DFT results

1. amorphous InGaZnO4, O atom (bonded to 1 Ga and 2 Zn; 3.97 Å from the defect) at an O vacancy (charge 0; the missing O was bonded to 1 In, 1 Ga and 1 Zn; nearest metals Zn at 1.6 Å, Ga at 1.9 Å, In at 1.9 Å, Ga at 2.6 Å and Ga at 3.0 Å): HSE06 on r2SCAN geometries (remark: such values missed their lab check; a learned potential made the glass) ¹⁷O C_Q 4.25 MHz